Simulation summary

Formula; Case; Functional; Remark; Result
SiO2/4H-SiC(1-100); "C atom (bonded to 1 C at 1.34 Å and 3 Si at 1.96 to 1.99 Å; bonded to the added C; 0.2 Å into the 4H-SiC from the interface) at interstitial C (charge +1; spin moment 1 μB; 1.1 Å into the amorphous SiO2 from the interface) in a stack"; PBEsol ΔSCF on HSE06 geometries; "atoms' shifts narrowly missed their lab check; one small model of the interface; the mean of any spin-split line; includes a wider rearrangement of the stack; atoms move off their sites"; core-level C 1s binding-energy shift (relative to the mean line inside the 4H-SiC without the defect) 2.65 eV
bare Cu(100); C atom (bonded to 3 H and C) of intact adsorbed acetic acid, coverage 0.99 per nm²; PBEsol ΔSCF on r²SCAN+rVV10 geometries; "not checked against measurements; the hole is probably overscreened in this small cell; a charge-transfer final state, so the main line may lie higher"; core-level C 1s binding-energy shift (relative to C bonded to 3 H and C in gaseous AcOH, after adding the adsorbate-free surface's work function) -0.68 eV
pristine iridium (111) substrate; "C atom (bonded to 2 H, N and C; one of 4 alike) of intact adsorbed SiH2(NEt2)2, coverage 0.63 per nm²"; RPBE ΔSCF on r²SCAN+rVV10 geometries; "not checked against measurements; at best metastable, as a reacted form is lower"; core-level C 1s binding-energy shift (relative to C bonded to 2 H, N and C in gaseous SiH2(NEt2)2, after adding the adsorbate-free surface's work function) -0.79 eV
bare Mo(110); "C atom (in C4H11NSi; bonded to 2 H, N and C, and to Mo of the surface) of reacted SiH3(NEt2) (split into C4H11NSi (on Mo) and 2 × H (on Mo)), coverage 0.89 per nm²"; PBEsol ΔSCF on r²SCAN+rVV10 geometries; "not checked against measurements; other products may be lower"; core-level C 1s binding-energy shift (relative to C bonded to 2 H, N and C in gaseous SiH3(NEt2), after adding the adsorbate-free surface's work function) -0.64 eV
bare Cu2O (111) substrate; C atom (bonded to 2 C and N) of intact adsorbed aniline, coverage 0.81 per nm²; HSE06 ΔSCF on r²SCAN+rVV10 geometries; "not checked against measurements; another termination may be more stable; the surface is metastable, as it has a lower form; includes a rearrangement of the slab; less sure, as electrons probably drifted into a level that the hole pulls down"; core-level C 1s binding-energy shift (relative to C bonded to N and 2 C in gaseous aniline) -0.13 eV
surface-hydroxylated (0001) α-Al2O3 (areal density of bridging OH = 15.3 nm⁻²); "C atom (in C4H10Ga; bonded to 2 H, C and Ga; one of 2 alike) of the adsorbed product of the step O-H* + GaEt3 → O-GaEt2* + C2H6, coverage 0.73 per nm²"; r²SCAN ΔSCF on r²SCAN+rVV10 geometries; "not checked against measurements; the product may have lower forms"; "core-level C 1s binding-energy shift (relative to C bonded to 2 H, C and Ga in gaseous GaEt3) -1.33 eV; initial-state part of the C 1s shift (relative to C bonded to 2 H, C and Ga in gaseous GaEt3) -0.51 eV"
clean Ge(100)-p(2×2) surface with asymmetric dimers; "C atom (in C8H13Pt; bonded to 3 H and C) of reacted Pt(MeCp)Me3 (split into C8H13Pt (on Ge) and CH3 (on Ge)), coverage 0.78 per nm²"; r²SCAN ΔSCF on r²SCAN+rVV10 geometries; "not checked against measurements; other products may be lower"; "core-level C 1s binding-energy shift (relative to C bonded to 3 H and C in gaseous Pt(MeCp)Me3) -0.45 eV; initial-state part of the C 1s shift (relative to C bonded to 3 H and C in gaseous Pt(MeCp)Me3) 0.76 eV; final-state (screening) part of the C 1s shift (relative to C bonded to 3 H and C in gaseous Pt(MeCp)Me3) -1.21 eV"
gaseous diethyl sulfide (Et2S); "C atom (bonded to 2 H, C and S; one of 2 alike), isolated molecule"; all-electron r²SCAN ΔSCF on r²SCAN+rVV10 geometries; -; core-level C 1s binding-energy shift (relative to C bonded to 4 H in gaseous CH4) 0.23 eV
bare Rh(111); "C atom (bonded to H and 2 C, and to Rh of the surface; one of 3 alike) of intact adsorbed Pt(MeCp)Me3, coverage 1.01 per nm²"; r²SCAN ΔSCF on r²SCAN+rVV10 geometries; "not checked against measurements; partly dissociated, with a bond stretched by over 18%"; "core-level C 1s binding-energy shift (relative to C bonded to H, 2 C and Pt in gaseous Pt(MeCp)Me3, a mean over 3 such atoms, after adding the adsorbate-free surface's work function) -1.28 eV; initial-state part of the C 1s shift (relative to C bonded to H, 2 C and Pt in gaseous Pt(MeCp)Me3, a mean over 3 such atoms, after adding the adsorbate-free surface's work function) 1.16 eV; final-state (screening) part of the C 1s shift (relative to C bonded to H, 2 C and Pt in gaseous Pt(MeCp)Me3, a mean over 3 such atoms, after adding the adsorbate-free surface's work function) -2.44 eV"
Si(100)-(2×1):H,OH with one of each on every dimer and all OH along the same edge of the row; "C atom (in a molecule with no bond to the surface; bonded to 3 C) of intact adsorbed benzaldehyde, coverage 0.85 per nm²"; PBEsol ΔSCF on r²SCAN+rVV10 geometries; "not checked against measurements; the surface is metastable, as it has a lower form; at best metastable, as a reacted form is lower; less sure, as electrons probably drifted into a level that the hole pulls down"; core-level C 1s binding-energy shift (relative to C bonded to 3 C in gaseous benzaldehyde) -0.61 eV
bare TiN (100) substrate; "C atom (in C5H9O2; bonded to 3 H and C; one of 3 alike) of reacted tBuCOOH (split into C5H9O2 (on Ti) and H (on Ti)), coverage 0.86 per nm²"; PBEsol ΔSCF on r²SCAN+rVV10 geometries; "not checked against measurements; other products may be lower; the hole is probably overscreened in this small cell; a charge-transfer final state, so the main line may lie higher"; core-level C 1s binding-energy shift (relative to C bonded to 3 H and C in gaseous tBuCOOH, a mean over 3 such atoms, after adding the adsorbate-free surface's work function) -2.09 eV
pristine monoclinic HfO2(001); "C atom (bonded to H, 2 C and Hf; one of 5 alike) of intact adsorbed HfCp(NMe2)3, coverage 0.95 per nm²"; r²SCAN ΔSCF on r²SCAN+rVV10 geometries; "not checked against measurements; the surface is metastable, as it has a lower form; partly dissociated, with a bond stretched by over 18%; a bond of the surface opens"; "core-level C 1s binding-energy shift (relative to C bonded to H, 2 C and Hf in gaseous HfCp(NMe2)3) -0.32 eV; initial-state part of the C 1s shift (relative to C bonded to H, 2 C and Hf in gaseous HfCp(NMe2)3) 0.64 eV; final-state (screening) part of the C 1s shift (relative to C bonded to H, 2 C and Hf in gaseous HfCp(NMe2)3) -0.96 eV"
clean, distorted cubic TaN(100) surface; "C atom (bonded to H and 2 C, and to Ta of the surface; C-C 1.38 to 1.46 Å, C-surface Ta 2.74 Å; one of 2 alike) of intact adsorbed CoCp2, coverage 0.65 per nm²"; PBEsol ΔSCF on r²SCAN+rVV10 geometries; "not checked against measurements; the thin slab distorts; the surface is metastable, as it has a lower form; partly dissociated, with a bond stretched by over 18%; the slab is probably too thin, so it may be 0.4 eV off"; core-level C 1s binding-energy shift (relative to C bonded to 4 H in gaseous CH4, after adding the adsorbate-free surface's work function) -2.82 eV
Ru(0001), with a full layer of H in fcc hollows; "C atom (bonded to 3 H and C; one of 2 alike) of intact adsorbed SiH3(NEt2), coverage 0.99 per nm²"; PBEsol ΔSCF on r²SCAN+rVV10 geometries; "not checked against measurements; the hole is probably overscreened in this small cell"; core-level C 1s binding-energy shift (relative to C bonded to 3 H and C in gaseous SiH3(NEt2), after adding the adsorbate-free surface's work function) -0.67 eV
α-cristobalite SiO2(101) with 4.9 single silanols per nm²; "C atom (bonded to H, N and 2 C; one of 4 alike) of intact adsorbed bis(N,N'-diisopropylacetamidinato)magnesium, coverage 0.61 per nm²"; HSE06 ΔSCF on r²SCAN+rVV10 geometries; "not checked against measurements; at best metastable, as a reacted form is lower"; core-level C 1s binding-energy shift (relative to C bonded to H, N and 2 C in gaseous Mg(iPr-amd)2) 0.08 eV
bare Co(0001); C atom (bonded to 3 H and Ga, and to Co of the surface) of intact adsorbed GaMe3, coverage 1.19 per nm²; RPBE ΔSCF on r²SCAN+rVV10 geometries; "not checked against measurements; at best metastable, as a reacted form is lower"; core-level C 1s binding-energy shift (relative to C bonded to 3 H and Ga in gaseous GaMe3, after adding the adsorbate-free surface's work function) -1.68 eV